{"formula": "WCo₂Pt", "sg": "I4̄m2", "case": "no spin", "xc": "LDA (VWN)", "remark": "doubtful: it includes the strain energy of another functional's geometry", "energy relative to the ferromagnetically initialized state [meV per Co atom]": 6.93}
{"formula": "WCo₃", "sg": "Pm3̄n", "case": "no spin", "xc": "AM05", "remark": "doubtful: it includes the strain energy of another functional's geometry", "energy relative to the ferromagnetically initialized state [meV per Co atom]": 65.45}
{"formula": "CoAg", "sg": "R3̄m", "case": "spins alternating (10-11) planes", "xc": "LDA", "remark": "doubtful: it includes the strain energy of another functional's geometry", "energy relative to the ferromagnetically initialized state [meV per Co atom]": 149.4}
{"formula": "CoPt4", "sg": "I4/mmm", "case": "spins alternating (101) planes", "xc": "r²SCAN-L", "remark": "doubtful: it includes the strain energy of another functional's geometry", "energy relative to the ferromagnetically initialized state [meV per Co atom]": 97.38}